formula, case, theory, remark, result
"Ca-doped, O-deficient tetragonal Hf0.5Zr0.5O2 (P42/nmc) with Ca on 6.25% of cation sites and compensating vacancies on 3.12% of O sites", "coherent with the (111) plane of the polar phase at -2% biaxial strain, in its own most stable orientation, one SQS supercell (Hf15Zr15Ca2O62)", r²SCAN+rVV10, "the tetragonal cell is distorted, and is tetragonal only on average", "Z*(Ca), mean 2.54 e; Z*(Hf), mean 5.24 e; Z*(Zr), mean 5.26 e; Z*(O), mean -2.62 e"
polar orthorhombic (Pca21) HfO2 with Ca on 3.12% of the cation sites and compensating vacancies on 1.56% of the O sites, "(001) film at -1% biaxial strain, one quasi-random Hf31CaO63 cell", r²SCAN+rVV10, -, "Z*(Ca), mean 2.56 e; Z*(Hf), mean 5.17 e; Z*(O), mean -2.59 e"